First-principles data

Calculations on BAs (F-43m) (in tension along [111], other stresses relaxed) with DFT (PBEsol) (remark: not checked against measurements) yield an engineering tensile strain at peak stress of 15 %.
Calculations on SiH(NMe2)3 adsorbed on bare Si(100), with buckled dimers (p(2×2)) (coverage 0.85 per nm², intact) with RPBE-D3//r2SCAN+rVV10 (remark: the same calculation in r2SCAN+rVV10 missed its lab check; at best metastable, as a reacted form is lower in r2SCAN+rVV10) yield an E_ads (negative for stable adsorption) of -1.59 eV.